* ZrHfO4 (space group Pc), Y–W complex (Y_Hf–W_Hf), polar orthorhombic phase, Hf and Zr in alternate (001) planes, charge -1, spin 1, about C1 symmetry, nucleus: W with 7 O at 2.03 to 2.29 Å, part of the defect and with the most spin: HSE06 Voronoi spin population of the atom 1.519 electrons, s contribution to the site's PAW-sphere spin magnetisation 0.071 electrons, Np↑ − Np↓ in the atom's PAW sphere 0.005 electrons, d-orbital spin population in the atom's PAW sphere 1.451 electrons, f-projected spin magnetization within the atom's PAW sphere 0.001 electrons